First-principles data

## CsZnUS₃ (cesium zinc uranium sulfide) in Cmcm
r2SCAN+rVV10 results
mean atoms-in-molecules (AIM) basin volume for Cs: 37.3 Å³
mean atoms-in-molecules (AIM) basin volume for Zn: 13.2 Å³
mean atoms-in-molecules (AIM) basin volume for U: 21.3 Å³
mean atoms-in-molecules (AIM) basin volume for S: 32.2 Å³

## SrAu₄Ga₂Al intermetallic in R3̄m
r2SCAN results
mean atoms-in-molecules (AIM) basin volume for Sr: 19.4 Å³
mean atoms-in-molecules (AIM) basin volume for Au: 25.4 Å³
mean atoms-in-molecules (AIM) basin volume for Ga: 17.1 Å³
mean atoms-in-molecules (AIM) basin volume for Al: 6.2 Å³

## NaTiF₄ (sodium titanium fluoride) in Pbcn
r2SCAN+U results
mean atoms-in-molecules (AIM) basin volume for Na: 8.3 Å³
mean atoms-in-molecules (AIM) basin volume for Ti: 8.1 Å³
mean atoms-in-molecules (AIM) basin volume for F: 15.7 Å³

## Ta4WMn in P4/mmm
r2SCAN results
mean atoms-in-molecules (AIM) basin volume for Ta: 16.3 Å³
mean atoms-in-molecules (AIM) basin volume for W: 18.6 Å³
mean atoms-in-molecules (AIM) basin volume for Mn: 14.6 Å³

## Cs₃Np₃SnS₈ (cesium neptunium tin sulfide) in R3̄m
r2SCAN+rVV10 results
mean atoms-in-molecules (AIM) basin volume for Cs: 37.2 Å³
mean atoms-in-molecules (AIM) basin volume for Np: 20.8 Å³
mean atoms-in-molecules (AIM) basin volume for Sn: 18.2 Å³
mean atoms-in-molecules (AIM) basin volume for S: 32.2 Å³

## Al1 K1 O8 S2 in C2/m
r2SCAN results
mean atoms-in-molecules (AIM) basin volume for K: 19.8 Å³
mean atoms-in-molecules (AIM) basin volume for Al: 3.2 Å³
mean atoms-in-molecules (AIM) basin volume for S: 3.4 Å³
mean atoms-in-molecules (AIM) basin volume for O: 15.3 Å³

## Fe₂PaF₁₁ (iron protactinium fluoride) in Ibam
r2SCAN+U results
mean atoms-in-molecules (AIM) basin volume for Fe: 7.4 Å³
mean atoms-in-molecules (AIM) basin volume for Pa: 14.3 Å³
mean atoms-in-molecules (AIM) basin volume for F: 13.5 Å³

## Bi2 I1 O4 Y1 in P4/mmm
r2SCAN results
mean atoms-in-molecules (AIM) basin volume for Y: 12.2 Å³
mean atoms-in-molecules (AIM) basin volume for Bi: 20.4 Å³
mean atoms-in-molecules (AIM) basin volume for O: 13.7 Å³
mean atoms-in-molecules (AIM) basin volume for I: 40.1 Å³

## smirnite (Bi₂O₂(TeO₃))
r2SCAN+rVV10 results
mean atoms-in-molecules (AIM) basin volume for Bi: 18.6 Å³
mean atoms-in-molecules (AIM) basin volume for Te: 19.8 Å³
mean atoms-in-molecules (AIM) basin volume for O: 14.7 Å³

## NbNi₄Al₅ intermetallic in P4/mmm
r2SCAN results
mean atoms-in-molecules (AIM) basin volume for Nb: 18.2 Å³
mean atoms-in-molecules (AIM) basin volume for Ni: 18.1 Å³
mean atoms-in-molecules (AIM) basin volume for Al: 7.3 Å³

## La2 O11 Te4 in C2/c
r2SCAN results
mean atoms-in-molecules (AIM) basin volume for La: 17.7 Å³
mean atoms-in-molecules (AIM) basin volume for Te: 18.6 Å³
mean atoms-in-molecules (AIM) basin volume for O: 14.8 Å³

## Y₆ZnS₄ (yttrium zinc sulfide) in Cmcm
r2SCAN results
mean atoms-in-molecules (AIM) basin volume for Y: 17.9 Å³
mean atoms-in-molecules (AIM) basin volume for Zn: 37.9 Å³
mean atoms-in-molecules (AIM) basin volume for S: 26.9 Å³

## Co₂Pd intermetallic in Pnma
r2SCAN results
mean atoms-in-molecules (AIM) basin volume for Co: 10.9 Å³
mean atoms-in-molecules (AIM) basin volume for Pd: 15.2 Å³

## Ca₃Pt₃Ge (calcium platinum germanide) in C2/m
r2SCAN results
mean atoms-in-molecules (AIM) basin volume for Ca: 14.0 Å³
mean atoms-in-molecules (AIM) basin volume for Pt: 31.5 Å³
mean atoms-in-molecules (AIM) basin volume for Ge: 17.6 Å³

## La₂CoAgIn intermetallic in P4/mmm
r2SCAN results
mean atoms-in-molecules (AIM) basin volume for La: 25.7 Å³
mean atoms-in-molecules (AIM) basin volume for Co: 17.3 Å³
mean atoms-in-molecules (AIM) basin volume for Ag: 36.5 Å³
mean atoms-in-molecules (AIM) basin volume for In: 29.4 Å³

## OsCl₄ (osmium chloride) in Cmmm
r2SCAN+rVV10 results
mean atoms-in-molecules (AIM) basin volume for Os: 14.0 Å³
mean atoms-in-molecules (AIM) basin volume for Cl: 25.6 Å³